Computed values

DFT (PBEsol) gives ordered Na3OCl0.5Br0.5 (space group No. 65) a volume of 18.4 Å³ per atom. r2SCAN meta-GGA predicts that SmAuGe (space group Cmc21) (remark: doubtful: it includes the strain energy of another functional's geometry) has an enthalpy of formation of -0.86 eV atom⁻¹. DFT (PBEsol) predicts that the aluminum tantalum carbide Al4TaC5 (space group No. 87) has an enthalpy of formation of 0.24 eV atom⁻¹. r2SCAN meta-GGA gives the Ta-Sn compound Ta2Sn (space group No. 194) an enthalpy of formation of 0.17 eV atom⁻¹. DFT (PBEsol) predicts that the barium tin phosphide Ba2SnP2 (space group No. 71) has a volume of 27.5 Å³ per atom. HSE06 hybrid DFT gives Fe6BSi2 (space group No. 189) (+3% (0001) biaxial strain) a calculated electronic band gap of 0.00 eV. PBEsol+DMFT gives L21 NbCo2Al (at 8 GPa) a largest long-lived d-shell local moment in the paramagnetic state of 0.514 Bohr magnetons, a max. d-shell μ_inst of 1.702 Bohr magnetons and a quasiparticle mass enhancement of 1.934. MACE-MPA-0 (machine-learned potential) predicts that Nb4B2SnSe (space group No. 187) has a bulk modulus of 143 GPa. r2SCAN meta-GGA predicts that the strontium ruthenium manganese oxide Sr2RuMnO6 (space group No. 127) has an enthalpy of formation of -2.36 eV atom⁻¹. HSE06 hybrid DFT gives the Ti-Pt-Al compound TiPt2Al (space group No. 123) (-2% (001) biaxial strain) (remark: without LO-TO splitting) a highest Γ-point phonon frequency of 375 cm-1. DFT (PBEsol) predicts that AgOF (space group No. 12) has a volume of 14.2 Å³ per atom. r2SCAN meta-GGA predicts that the lead zirconium titanium oxide Pb3ZrTi2O9 (space group No. 6) (uniaxial strain ∥ [001]: +2.4%) has a lattice constant a of 5.765 Å, a cell parameter along the b axis of 3.976 Å, a unit-cell edge length c of 9.199 Å, a theoretical density of 7.811 g/cc, a mean distance to the closest neighbouring atom of 2.026 Å and a shortest Zr nearest-neighbour distance of 2.014 Å. DFT (PBEsol) predicts that MgLi2TiS4 (space group I-42m) has a single-crystal elastic constant C13 of 33.79 GPa, a single-crystal elastic constant C33 of 47.05 GPa, a single-crystal elastic constant C44 of 14.67 GPa, a ν_H of 0.358, a polycrystalline P-wave velocity of 5.243 km/s and a speed of sound (shear waves, polycrystal) of 2.464 km/s. SevenNet-0 (machine-learned potential) gives sigma-Ta2Al (space group No. 136) (+2.4% equibiaxial strain in (001), other strain components zero) an E(ε) − E(0) of 22.91 meV per atom and a mean in-plane stress σ_∥ (positive = tensile) of 8.437 GPa. mBJ gives MnCd7SeTe7 (space group No. 25) a net magnetization of 0.31 μ_B/atom. HSE06 hybrid DFT predicts that the Nb-Co-Ni compound NbCoNi (space group No. 63) (remark: without LO-TO splitting) has a highest Γ-point phonon frequency of 318 cm-1. r2SCAN meta-GGA predicts that the barium copper bismuth arsenide Ba2Cu2BiAs (space group No. 187) (50% unlike-species pairs, P-6m2 ordering) has a calculated electronic band gap of 0.00 eV. PBEsol+D3(BJ) gives SiF4 (space group No. 15) an average electron effective mass of 0.63 m₀. WC gives Au3Pt4Si (space group P4/mmm) (at 9 GPa) a near-Fermi-level density of states (DOS, window half-width ≈ 0.2 eV) of 0.503 states/eV per atom. HSE06 hybrid DFT predicts that Sc2Ag2Cu2InSn (space group No. 115) has a calculated electronic band gap of 0.00 eV. HSE06 hybrid DFT gives La4PTe3 (space group No. 166) (remark: doubtful: it includes the strain energy of another functional's geometry) an enthalpy of formation of -1.85 eV atom⁻¹. HSE06 hybrid DFT gives the sodium aluminum selenide NaAlSe2 (space group No. 122) a calculated electronic band gap of 3.70 eV. r2SCAN+rVV10 predicts that C2H9N11O8 (space group No. 15) (at 1 GPa) (remark: doubtful) has an average electron effective mass of 5.32 m₀. optB88-vdW predicts that CoVAl (space group I4mm) has a calculated electronic band gap of 0.00 eV.